Calculated properties

1. (001)-oriented LiRu₂Ge₂ surface (space group #38): r2SCAN specific surface energy 0.60 J/m^2
2. Li₃Ba₃Zn₂P₂ (space group #160): r2SCAN formation energy per atom -0.69 eV/atom
3. Si: silicon with 2 C and 1 H added, and 2 Si removed, in charge state +1, structure 27f17c: PBEsol energy relative to the starting structure 0.11 eV
4. Rb₃AlS₃ (space group #12): r2SCAN formation energy per atom -1.48 eV/atom